DFT results

At the r²SCAN-D4//PBE0-D3(BJ) level, the gas-phase reaction SiI(NMe2)3 → SiI(NMe2)2 + NMe2 (remark: not checked against measurements) shows a bond dissociation enthalpy, ΔH_298 of 358.0 kJ/mol.